Relaxed structures from a DFT study of C on Si's site near the interface of SiO2 on the polar faces of 4H-SiC (model 3)

They can include metastable forms and reference structures, such as a clean host or a free molecule. Learned potentials proposed many of the starting structures, and made any amorphous part.

A periodic cell (C92H8O62Si118, charge -1, net moment 1 μB), relaxed in r2SCAN:
280
Lattice="11.0972 0 0 -0.4268 11.089 0 -0.2774 0.1456 26.3739" pbc="T T T"
C 4.127 4.503 0.601
C 3.28 7.489 0.577
C 0.043 0.056 0.732
C 8.037 0.793 0.657
C 5.034 1.529 0.686
C 1.965 2.188 0.739
C 10.135 3.016 0.714
C 7.136 3.768 0.664
C 1.16 5.225 0.732
C 6.319 6.713 0.746
C 5.514 9.65 0.663
C 9.303 5.97 0.776
C 0.338 8.176 0.777
C 8.516 8.988 0.807
C 2.42 10.413 0.825
Si 3.721 2.756 1.228
Si 9.778 1.267 1.264
Si 6.742 2.03 1.3
Si 0.732 3.501 1.325
Si 8.853 4.245 1.308
Si 5.855 4.986 1.298
Si 2.87 5.744 1.26
Si 8.036 7.207 1.331
Si 5.019 7.944 1.29
Si 4.193 10.888 1.272
Si -0.099 6.459 1.357
Si 2.034 8.661 1.363
Si 10.236 9.449 1.396
Si 7.18 10.188 1.358
Si 1.631 0.547 1.607
C 9.738 1.276 3.185
C 6.735 2.022 3.186
C 3.73 2.761 3.152
C 0.754 3.499 3.215
C 8.862 4.237 3.2
C 5.867 4.981 3.183
C 2.891 5.732 3.167
C -0.091 6.46 3.238
C 8.024 7.217 3.215
C 5.017 7.941 3.184
C 2.046 8.666 3.247
C 7.173 10.163 3.227
C 4.176 10.888 3.184
C 10.185 9.427 3.271
C 1.622 0.543 3.395
Si 6.309 0.297 3.84
Si 8.448 2.51 3.827
Si 5.445 3.256 3.812
Si 2.466 4.001 3.821
Si 7.585 5.475 3.83
Si 4.591 6.215 3.825
Si 6.731 8.432 3.841
Si 3.352 1.047 3.877
Si 0.32 1.793 3.898
Si 10.573 4.736 3.852
Si 1.617 6.944 3.865
Si 9.733 7.697 3.872
Si 3.75 9.167 3.852
Si 0.776 9.886 3.938
Si 8.887 10.653 3.865
C 6.312 0.291 5.727
C 8.45 2.51 5.721
C 5.454 3.253 5.707
C 2.473 3.997 5.721
C 10.583 4.738 5.743
C 7.589 5.473 5.723
C 4.596 6.213 5.717
C 6.73 8.424 5.732
C 3.749 9.168 5.743
C 3.341 1.041 5.758
C 0.332 1.786 5.774
C 1.62 6.949 5.753
C 9.728 7.694 5.759
C 0.772 9.899 5.808
C 8.879 10.647 5.754
Si 6.738 2.019 6.344
Si 5.876 4.98 6.347
Si 1.623 0.552 6.404
Si 9.726 1.285 6.382
Si 3.754 2.77 6.366
Si 0.769 3.511 6.383
Si 8.876 4.24 6.356
Si 2.898 5.717 6.373
Si -0.087 6.464 6.385
Si 8.016 7.198 6.366
Si 5.022 7.931 6.37
Si 2.052 8.666 6.409
Si 10.153 9.414 6.41
Si 7.166 10.146 6.368
Si 4.183 10.888 6.378
C 6.741 2.012 8.216
C 3.751 2.764 8.239
C 8.885 4.243 8.234
C 5.874 4.978 8.226
C 8.021 7.199 8.245
C 7.169 10.134 8.249
C 4.177 10.879 8.249
C 1.621 0.553 8.29
C 9.733 1.28 8.254
C 0.776 3.51 8.266
C 2.893 5.717 8.257
C -0.082 6.474 8.269
C 5.017 7.923 8.255
C 2.047 8.669 8.293
C 10.156 9.419 8.295
Si 7.166 3.745 8.835
Si -0.091 0.057 8.933
Si 8.026 0.775 8.862
Si 5.025 1.524 8.866
Si 2.062 2.284 8.929
Si 10.166 3.003 8.886
Si 4.162 4.479 8.895
Si 1.189 5.238 8.908
Si 9.308 5.976 8.881
Si 6.315 6.703 8.872
Si 3.312 7.426 8.933
Si 0.339 8.196 8.945
Si 8.455 8.911 8.922
Si 5.456 9.645 8.886
Si 2.472 10.399 8.917
C 8.032 0.755 10.728
C 5.026 1.515 10.722
C 7.169 3.745 10.691
C 6.321 6.702 10.745
C -0.093 0.068 10.837
C 2.069 2.3 10.826
C 10.171 2.999 10.77
C 4.149 4.479 10.774
C 1.171 5.252 10.794
C 9.32 5.983 10.76
C 3.291 7.415 10.848
C 8.468 8.898 10.831
C 5.456 9.624 10.765
C 2.469 10.406 10.802
C 0.342 8.216 10.859
Si 6.742 2.001 11.278
Si 8.881 4.245 11.311
Si 5.871 4.971 11.314
Si 1.631 0.576 11.44
Si 9.693 1.296 11.437
Si 0.775 3.538 11.428
Si 8.023 7.153 11.441
Si 5.017 7.893 11.406
Si 7.165 10.126 11.39
Si 4.194 10.882 11.385
Si 3.8 2.763 11.521
Si 2.857 5.664 11.493
Si -0.09 6.49 11.463
Si 2.053 8.704 11.497
Si 10.161 9.447 11.517
C 6.786 1.965 13.08
C 8.885 4.264 13.124
C 5.843 4.962 13.125
C 1.645 0.627 13.312
C 0.758 3.665 13.327
C 4.982 7.813 13.281
C 7.152 10.09 13.265
C 4.216 10.838 13.253
C 9.671 1.331 13.362
C 3.938 2.7 13.354
C -0.098 6.533 13.382
C 8.015 7.108 13.362
C 2.07 8.746 13.427
C 2.711 5.565 13.481
C 10.165 9.489 13.482
Si 6.333 0.318 13.753
Si 0.314 1.867 13.822
Si 5.642 3.238 13.836
Si 6.711 8.319 13.846
Si 3.433 1.069 13.869
Si 8.307 2.655 13.862
Si 10.468 4.815 13.876
Si 7.508 5.25 13.89
Si 4.547 6.027 13.878
C 1.963 4.281 14.019
Si 1.616 7.022 14.033
Si 9.692 7.719 14.012
Si 3.851 9.147 13.956
Si 8.795 10.682 13.998
Si 0.821 10.052 14.073
C 7.155 3.704 15.1
O 6.438 0.528 15.377
O 0.163 1.983 15.437
O 1.985 3.973 15.431
O 3.537 0.82 15.492
O 10.127 4.881 15.506
O 4.792 5.895 15.492
H 9.677 7.69 15.496
O 6.685 8.219 15.477
O 4.212 9.138 15.598
O 8.461 10.687 15.638
O 1.805 7.288 15.664
O 1.01 10.372 15.721
H 7.139 3.692 16.185
Si 1.125 2.871 16.372
Si 7.094 11.084 16.441
Si 2.444 0.307 16.547
Si 5.525 8.724 16.488
Si 10.495 4.977 17.068
Si 4.628 6.03 17.075
O 1.915 1.725 17.192
Si 1.831 6.839 17.211
O 6.293 9.925 17.277
O 0.448 6.112 17.426
O 7.874 1.185 17.466
O 0.166 3.606 17.457
O 3.087 5.876 17.509
O 5.15 7.516 17.504
O 5.43 4.856 17.824
O 2.647 10.648 17.828
O 9.298 5.468 18.058
O 1.838 7.906 18.438
Si 7.569 1.666 18.949
O 7.005 3.179 19.006
Si 5.697 4.106 19.219
O 10.495 7.667 19.449
Si 2.545 10.571 19.432
Si 9.622 6.278 19.452
O 6.498 0.69 19.696
O 4.448 3.182 19.677
Si 0.898 8.245 19.726
O 8.968 1.609 19.773
O 3.809 9.65 19.906
O 1.132 9.857 19.865
O 8.175 6.691 20.029
O 3.028 0.958 20.117
O 5.983 5.222 20.354
O 10.431 5.191 20.366
O 5.861 7.883 20.483
Si 3.83 2.188 20.803
Si 6.758 6.572 20.782
Si 4.758 8.948 21.014
O 1.345 7.638 21.177
Si 6.264 0.604 21.308
Si 9.039 1.691 21.377
O 5.016 1.545 21.706
O 5.568 10.159 21.749
O 2.909 3.052 21.804
O 9.405 3.189 21.817
Si 10.343 4.499 21.82
O 10.123 0.667 21.989
O 7.597 1.23 21.986
O 3.806 8.133 22.028
O 2.776 5.704 22.096
Si 2.46 7.285 22.294
O 7.082 6.428 22.37
O 0.673 4.151 22.469
Si 2.275 4.267 22.648
O 9.611 5.561 22.77
O 8.748 9.645 23.246
Si 8.229 6.017 23.422
Si 9.507 11.067 23.432
O 2.021 7.604 23.86
O -0.119 11.032 24.099
O 2.682 4.216 24.231
O 8.669 7.288 24.3
Si 8.066 8.752 24.414
O 9.036 0.839 24.454
O 7.731 4.937 24.486
O 6.459 8.631 24.512
O 5.261 4.111 24.604
O 7.157 2.442 24.65
O 4.091 6.411 24.749
O 3.969 9.116 24.674
O 5.964 11.115 24.655
Si 3.178 7.736 25.046
Si 3.915 4.83 25.113
Si 7.599 1.001 25.181
Si 6.747 3.881 25.189
Si 5.391 9.684 25.184
Si 0.829 0.395 25.552
O 1.372 1.969 25.69
O 8.552 9.447 25.781
O 1.752 10.549 25.772
H 4.762 1.658 25.961
H 9.892 3.184 25.989
H 0.831 5.365 26.007
H 6.061 6.855 26.025
H 9.063 6.131 26.061
H 0.06 8.333 26.054

A periodic cell (C92H8O62Si118, charge -1, net moment 1 μB), relaxed in r2SCAN:
280
Lattice="11.0972 0 0 -0.4268 11.089 0 -0.2774 0.1456 26.3739" pbc="T T T"
C 4.125 4.507 0.604
C 3.275 7.494 0.575
C 0.038 0.062 0.733
C 8.032 0.799 0.658
C 5.029 1.535 0.686
C 1.959 2.194 0.739
C 10.129 3.022 0.714
C 7.133 3.774 0.665
C 1.155 5.231 0.731
C 6.313 6.719 0.747
C 5.509 9.656 0.661
C 9.298 5.977 0.778
C 0.333 8.183 0.777
C 8.511 8.995 0.807
C 2.415 10.419 0.826
Si 3.716 2.761 1.229
Si 9.772 1.274 1.264
Si 6.737 2.037 1.3
Si 0.726 3.508 1.324
Si 8.849 4.252 1.31
Si 5.851 4.993 1.299
Si 2.865 5.75 1.259
Si 8.03 7.215 1.332
Si 5.013 7.951 1.29
Si 4.189 10.894 1.272
Si -0.104 6.466 1.357
Si 2.029 8.667 1.363
Si 10.23 9.456 1.396
Si 7.174 10.195 1.359
Si 1.625 0.553 1.608
C 9.729 1.284 3.186
C 6.727 2.03 3.186
C 3.722 2.769 3.153
C 0.747 3.507 3.214
C 8.854 4.245 3.201
C 5.86 4.99 3.183
C 2.884 5.74 3.166
C -0.097 6.469 3.237
C 8.017 7.227 3.215
C 5.01 7.95 3.185
C 2.04 8.674 3.247
C 7.164 10.172 3.227
C 4.169 10.896 3.185
C 10.178 9.434 3.27
C 1.614 0.551 3.396
Si 6.301 0.306 3.842
Si 8.439 2.518 3.829
Si 5.437 3.264 3.813
Si 2.458 4.009 3.82
Si 7.577 5.485 3.829
Si 4.583 6.225 3.824
Si 6.723 8.441 3.842
Si 3.344 1.056 3.878
Si 0.311 1.801 3.897
Si 10.565 4.745 3.851
Si 1.61 6.953 3.864
Si 9.726 7.705 3.872
Si 3.743 9.177 3.855
Si 0.768 9.894 3.938
Si 8.879 10.66 3.865
C 6.302 0.302 5.731
C 8.437 2.519 5.723
C 5.444 3.264 5.708
C 2.462 4.008 5.719
C 10.572 4.747 5.74
C 7.578 5.485 5.72
C 4.587 6.225 5.717
C 6.721 8.436 5.733
C 3.741 9.181 5.748
C 3.33 1.052 5.761
C 0.32 1.794 5.772
C 1.612 6.958 5.752
C 9.72 7.703 5.759
C 0.762 9.907 5.808
C 8.869 10.653 5.752
Si 6.725 2.03 6.348
Si 5.867 4.993 6.344
Si 1.611 0.56 6.403
Si 9.713 1.289 6.378
Si 3.742 2.781 6.365
Si 0.757 3.521 6.38
Si 8.863 4.253 6.351
Si 2.888 5.728 6.371
Si -0.095 6.472 6.386
Si 8.009 7.208 6.367
Si 5.014 7.943 6.371
Si 2.042 8.675 6.411
Si 10.144 9.422 6.412
Si 7.157 10.156 6.37
Si 4.173 10.902 6.383
C 9.714 1.282 8.245
C 6.722 2.026 8.226
C 3.733 2.781 8.239
C 8.868 4.259 8.223
C 5.864 4.995 8.223
C 8.015 7.211 8.246
C 1.605 0.561 8.289
C 0.758 3.519 8.258
C 2.883 5.729 8.255
C -0.089 6.482 8.268
C 5.009 7.939 8.256
C 2.038 8.679 8.295
C 10.146 9.427 8.298
C 7.157 10.148 8.254
C 4.165 10.901 8.26
Si 7.155 3.762 8.833
Si 10.989 0.067 8.935
Si 8.01 0.79 8.87
Si 5.003 1.55 8.877
Si 2.038 2.293 8.92
Si 10.138 3.007 8.867
Si 4.155 4.497 8.883
Si 1.18 5.243 8.913
Si 9.302 5.986 8.883
Si 6.31 6.719 8.872
Si 3.306 7.437 8.931
Si 0.33 8.201 8.949
Si 8.445 8.924 8.925
Si 5.445 9.663 8.889
Si 2.458 10.409 8.918
C 8.002 0.776 10.743
C 10.131 2.995 10.72
C 7.155 3.765 10.689
C 6.321 6.724 10.746
C -0.113 0.077 10.843
C 4.99 1.556 10.759
C 2.041 2.304 10.813
C 4.155 4.5 10.765
C 1.176 5.245 10.796
C 9.322 5.992 10.764
C 3.298 7.423 10.844
C 8.458 8.916 10.835
C 5.441 9.655 10.769
C 2.456 10.414 10.802
C 0.336 8.216 10.864
Si 6.72 2.036 11.293
Si 8.876 4.247 11.303
Si 5.878 4.995 11.317
Si 1.613 0.581 11.44
Si 9.669 1.311 11.447
Si 0.72 3.524 11.429
Si 8.03 7.168 11.443
Si 5.021 7.921 11.4
Si 7.153 10.144 11.399
Si 4.171 10.909 11.385
Si 3.743 2.813 11.477
Si 2.867 5.67 11.49
Si -0.074 6.477 11.473
Si 2.052 8.702 11.49
Si 10.156 9.449 11.523
C 6.717 2.016 13.101
C 8.875 4.27 13.111
C 5.875 5.01 13.132
C 0.604 3.519 13.209
C 1.619 0.616 13.313
C 5.022 7.891 13.273
C 7.136 10.115 13.276
C 4.189 10.932 13.254
C 9.618 1.302 13.394
C -0.047 6.484 13.399
C 8.04 7.13 13.366
C 2.094 8.709 13.41
C 3.76 2.941 13.491
C 2.911 5.516 13.467
C 10.167 9.475 13.487
Si 6.323 0.354 13.774
Si 0.264 1.873 13.818
Si 10.522 4.723 13.839
Si 3.359 1.109 13.892
Si 8.29 2.675 13.865
Si 5.668 3.332 13.919
Si 7.551 5.282 13.884
Si 4.639 6.128 13.878
Si 6.739 8.354 13.856
C 2.803 4.018 14.003
Si 1.699 6.935 14.022
Si 9.735 7.69 14.018
Si 3.85 9.193 13.951
Si 8.782 10.67 14.011
Si 0.826 10.022 14.068
C 7.184 3.751 15.121
O 6.453 0.554 15.396
O 0.257 2.014 15.445
O 2.352 3.82 15.372
O 3.523 0.827 15.494
O 10.142 4.77 15.476
O 4.846 5.935 15.497
H 9.702 7.665 15.501
O 6.68 8.227 15.486
O 1.987 7.291 15.622
O 4.226 9.194 15.584
O 1.036 10.329 15.717
O 8.458 10.656 15.653
H 7.193 3.749 16.206
Si 1.329 2.868 16.303
Si 5.514 8.738 16.491
Si 7.103 11.081 16.456
Si 2.454 0.264 16.561
Si 10.602 4.978 16.997
Si 4.616 6.036 17.076
O 1.951 1.675 17.218
O 0.382 6.288 17.206
Si 1.86 6.849 17.168
O 6.283 9.932 17.287
O 0.494 3.756 17.378
O 7.904 1.175 17.481
O 3.069 5.828 17.488
O 5.095 7.54 17.505
O 5.427 4.877 17.841
O 2.679 10.588 17.822
O 9.424 5.333 18.07
O 1.875 7.858 18.442
Si 7.576 1.667 18.956
O 6.988 3.17 18.991
Si 5.684 4.096 19.223
Si 9.667 6.191 19.447
O 10.532 7.587 19.446
Si 2.561 10.528 19.428
O 6.517 0.674 19.698
O 4.44 3.163 19.676
Si 0.923 8.199 19.719
O 8.968 1.644 19.793
O 1.142 9.815 19.846
O 3.822 9.609 19.915
O 8.194 6.599 19.966
O 3.039 0.919 20.105
O 10.463 5.141 20.41
O 5.977 5.197 20.374
O 5.909 7.862 20.465
Si 3.83 2.155 20.797
Si 6.792 6.537 20.76
Si 4.788 8.907 21.008
O 1.378 7.614 21.173
Si 6.271 0.576 21.307
Si 9.031 1.694 21.399
O 5.017 1.511 21.698
O 5.585 10.127 21.743
O 2.914 3.012 21.81
O 9.381 3.185 21.875
Si 10.357 4.468 21.869
O 10.124 0.667 21.992
O 7.594 1.208 21.997
O 3.851 8.069 22.02
O 2.772 5.663 22.102
O 7.143 6.42 22.343
Si 2.486 7.25 22.291
O 0.681 4.087 22.508
Si 2.284 4.224 22.661
O 9.66 5.557 22.817
O 8.747 9.645 23.246
Si 8.26 6.016 23.428
Si 9.507 11.067 23.434
O 2.035 7.594 23.848
O -0.12 11.031 24.101
O 2.697 4.191 24.242
O 8.675 7.294 24.307
Si 8.063 8.756 24.415
O 9.036 0.839 24.457
O 7.736 4.942 24.487
O 6.457 8.631 24.511
O 5.268 4.115 24.605
O 7.162 2.447 24.651
O 3.969 9.116 24.668
O 5.963 11.118 24.653
O 4.092 6.407 24.751
Si 3.181 7.735 25.043
Si 3.92 4.827 25.118
Si 7.598 1.004 25.181
Si 6.753 3.886 25.19
Si 5.389 9.687 25.182
Si 0.825 0.4 25.554
O 1.366 1.974 25.691
O 8.544 9.455 25.782
O 1.749 10.555 25.773
H 4.756 1.664 25.961
H 9.885 3.191 25.989
H 0.825 5.372 26.006
H 6.055 6.861 26.026
H 9.057 6.137 26.063
H 0.055 8.34 26.053

A periodic cell (C92H8O62Si118), relaxed in r2SCAN:
280
Lattice="11.0972 0 0 -0.4268 11.089 0 -0.2774 0.1456 26.3739" pbc="T T T"
C 4.13 4.509 0.603
C 3.279 7.496 0.577
C 0.042 0.064 0.735
C 8.036 0.8 0.66
C 5.034 1.537 0.687
C 1.964 2.196 0.74
C 10.133 3.023 0.716
C 7.139 3.775 0.667
C 1.159 5.232 0.732
C 6.317 6.72 0.749
C 5.513 9.657 0.664
C 9.302 5.978 0.78
C 0.337 8.184 0.778
C 8.514 8.995 0.809
C 2.419 10.421 0.828
Si 3.721 2.763 1.225
Si 9.776 1.274 1.262
Si 6.742 2.038 1.299
Si 0.73 3.509 1.322
Si 8.853 4.253 1.31
Si 5.856 4.993 1.297
Si 2.87 5.751 1.256
Si 8.034 7.215 1.331
Si 5.017 7.953 1.289
Si 4.193 10.896 1.27
Si -0.101 6.467 1.355
Si 2.033 8.669 1.361
Si 10.233 9.458 1.394
Si 7.178 10.196 1.358
Si 1.629 0.555 1.607
C 9.733 1.286 3.189
C 6.732 2.031 3.189
C 3.727 2.77 3.154
C 0.751 3.508 3.216
C 8.859 4.246 3.204
C 5.865 4.991 3.186
C 2.889 5.741 3.167
C -0.093 6.47 3.239
C 8.021 7.227 3.219
C 5.014 7.951 3.187
C 2.044 8.676 3.248
C 7.169 10.173 3.231
C 4.174 10.898 3.187
C 10.181 9.436 3.272
C 1.618 0.553 3.397
Si 6.305 0.308 3.84
Si 8.444 2.519 3.828
Si 5.442 3.265 3.809
Si 2.463 4.01 3.815
Si 10.569 4.746 3.849
Si 7.583 5.485 3.828
Si 4.589 6.225 3.821
Si 6.728 8.442 3.84
Si 3.348 1.056 3.874
Si 0.315 1.802 3.895
Si 1.614 6.954 3.859
Si 9.73 7.706 3.868
Si 3.747 9.178 3.851
Si 0.771 9.895 3.934
Si 8.883 10.663 3.864
C 6.306 0.303 5.735
C 8.442 2.521 5.729
C 5.449 3.264 5.71
C 2.467 4.008 5.719
C 10.576 4.748 5.744
C 7.585 5.485 5.726
C 4.593 6.225 5.718
C 6.727 8.437 5.737
C 3.745 9.182 5.748
C 3.334 1.052 5.76
C 0.324 1.795 5.775
C 1.615 6.959 5.752
C 9.724 7.705 5.76
C 0.765 9.908 5.807
C 8.873 10.657 5.759
Si 6.729 2.031 6.346
Si 5.874 4.993 6.34
Si 1.614 0.56 6.394
Si 9.717 1.294 6.381
Si 3.747 2.781 6.356
Si 0.762 3.522 6.373
Si 8.87 4.252 6.354
Si 2.893 5.729 6.362
Si -0.092 6.474 6.379
Si 8.013 7.209 6.364
Si 5.019 7.944 6.366
Si 2.046 8.677 6.402
Si 10.148 9.424 6.406
Si 7.161 10.158 6.369
Si 4.177 10.902 6.377
C 6.726 2.027 8.232
C 3.739 2.78 8.235
C 8.88 4.255 8.239
C 5.872 4.993 8.226
C 8.019 7.211 8.25
C 1.608 0.559 8.286
C 9.72 1.29 8.261
C 0.767 3.522 8.261
C 2.888 5.731 8.251
C -0.087 6.484 8.269
C 5.014 7.94 8.256
C 2.04 8.68 8.293
C 10.149 9.428 8.299
C 7.162 10.15 8.26
C 4.168 10.9 8.261
Si 7.163 3.76 8.836
Si 10.992 0.065 8.929
Si 8.012 0.792 8.873
Si 5.007 1.548 8.869
Si 2.045 2.289 8.899
Si 10.158 3.012 8.879
Si 4.161 4.497 8.869
Si 1.185 5.248 8.896
Si 9.306 5.988 8.882
Si 6.313 6.72 8.867
Si 3.31 7.441 8.919
Si 0.332 8.203 8.941
Si 8.447 8.924 8.922
Si 5.449 9.663 8.886
Si 2.462 10.409 8.909
C 7.169 3.763 10.702
C 6.321 6.723 10.746
C -0.113 0.073 10.843
C 8.004 0.783 10.754
C 4.99 1.553 10.756
C 2.048 2.292 10.796
C 10.168 3.003 10.77
C 4.154 4.499 10.754
C 1.178 5.253 10.788
C 9.323 5.992 10.771
C 3.296 7.429 10.834
C 8.457 8.916 10.839
C 5.443 9.654 10.772
C 2.457 10.414 10.8
C 0.337 8.217 10.864
Si 6.714 2.036 11.298
Si 8.89 4.253 11.316
Si 5.878 4.993 11.303
Si 1.61 0.568 11.427
Si 9.675 1.306 11.444
Si 3.742 2.807 11.448
Si 0.775 3.532 11.401
Si 8.026 7.168 11.44
Si 5.018 7.919 11.397
Si 7.153 10.145 11.4
Si 4.172 10.905 11.382
Si 2.871 5.683 11.463
Si -0.078 6.486 11.466
Si 2.051 8.704 11.484
Si 10.152 9.446 11.521
C 6.683 2.023 13.114
C 8.944 4.255 13.136
C 5.872 5.002 13.119
C 1.609 0.594 13.312
C 0.891 3.572 13.297
C 4.997 7.866 13.274
C 7.133 10.118 13.279
C 4.183 10.922 13.255
C 9.636 1.334 13.384
C 3.635 2.904 13.429
C 2.827 5.511 13.426
C -0.049 6.499 13.402
C 8.031 7.122 13.367
C 2.086 8.716 13.407
C 10.16 9.473 13.489
Si 6.312 0.348 13.784
Si 0.296 1.841 13.842
Si 3.343 1.082 13.888
Si 8.273 2.677 13.876
Si 5.602 3.345 13.914
C 2.385 3.919 13.882
Si 10.573 4.76 13.886
Si 7.557 5.277 13.881
Si 4.596 6.088 13.87
Si 6.723 8.342 13.859
Si 1.688 6.962 14.024
Si 9.72 7.695 14.026
Si 3.843 9.184 13.954
Si 8.784 10.673 14.016
Si 0.818 10.004 14.072
C 7.156 3.76 15.116
O 6.446 0.553 15.402
O 2.217 3.791 15.358
O 3.506 0.843 15.495
O 0.196 2.004 15.456
O 10.168 4.77 15.498
O 4.811 5.896 15.482
H 9.694 7.661 15.507
O 6.67 8.212 15.485
O 1.979 7.285 15.624
O 4.223 9.194 15.582
O 1.038 10.32 15.714
O 8.455 10.668 15.65
H 7.181 3.767 16.201
Si 1.253 2.834 16.357
Si 5.508 8.729 16.493
Si 7.097 11.081 16.466
Si 2.457 0.247 16.569
Si 10.585 4.975 17.042
Si 4.612 6.012 17.071
O 1.908 1.641 17.228
O 0.403 6.255 17.224
Si 1.868 6.842 17.178
O 6.283 9.921 17.284
O 0.418 3.71 17.432
O 7.903 1.174 17.483
O 3.066 5.804 17.481
O 5.084 7.521 17.487
O 5.435 4.86 17.824
O 2.701 10.584 17.818
O 9.397 5.371 18.075
O 1.885 7.857 18.439
Si 7.583 1.667 18.965
O 7.002 3.173 18.984
Si 5.696 4.096 19.22
O 10.54 7.603 19.436
Si 2.576 10.533 19.432
Si 9.663 6.217 19.464
O 6.519 0.678 19.701
O 4.451 3.165 19.67
Si 0.932 8.207 19.721
O 8.977 1.64 19.791
O 1.153 9.822 19.834
O 3.834 9.614 19.915
O 8.198 6.629 19.991
O 3.05 0.929 20.093
O 5.986 5.207 20.356
O 10.468 5.151 20.399
O 5.906 7.868 20.473
Si 3.837 2.163 20.796
Si 6.79 6.546 20.773
Si 4.791 8.916 21.021
O 1.382 7.621 21.172
Si 6.276 0.584 21.314
Si 9.041 1.698 21.4
O 5.02 1.518 21.699
O 2.915 3.023 21.799
O 5.59 10.136 21.75
O 9.392 3.192 21.863
Si 10.363 4.478 21.862
O 10.129 0.668 21.994
O 7.6 1.22 21.995
O 3.848 8.084 22.028
O 2.779 5.673 22.101
Si 2.487 7.258 22.296
O 7.129 6.41 22.356
O 0.687 4.102 22.503
Si 2.29 4.234 22.658
O 9.658 5.571 22.798
O 8.748 9.647 23.248
Si 8.262 6.014 23.43
Si 9.51 11.067 23.436
O 2.033 7.599 23.852
O -0.116 11.03 24.102
O 2.706 4.192 24.237
O 8.674 7.293 24.31
Si 8.065 8.755 24.416
O 9.041 0.841 24.459
O 7.76 4.931 24.49
O 6.459 8.63 24.514
O 5.28 4.13 24.604
O 7.158 2.444 24.654
O 3.969 9.121 24.672
O 5.967 11.117 24.654
O 4.093 6.413 24.752
Si 3.181 7.739 25.043
Si 3.927 4.832 25.114
Si 7.602 1.003 25.181
Si 6.762 3.887 25.189
Si 5.392 9.687 25.182
Si 0.829 0.402 25.552
O 1.37 1.976 25.693
O 8.546 9.455 25.784
O 1.753 10.557 25.776
H 4.763 1.665 25.962
H 9.889 3.192 25.991
H 0.829 5.372 26.007
H 6.059 6.863 26.028
H 9.059 6.138 26.066
H 0.058 8.342 26.054
